Calculated properties

Formula; Space group; System; Theory; Remark; ω_max(Γ) [1/cm]
NbVAl₆; P4/mmm; -; PET-MAD-S 1.6 (machine-learned potential); without LO-TO splitting; 378
HfGa₇; Fm-3m; -; DFT (PBEsol); without LO-TO splitting; 196
Al₄N₃P; P-43m; +1.5% biaxial strain in the (001) plane; DFT (r2SCAN); without LO-TO splitting; 598
V₄Co₄SiGe₃; P-43m; at 4 GPa; hybrid DFT (HSE06); without LO-TO splitting; 407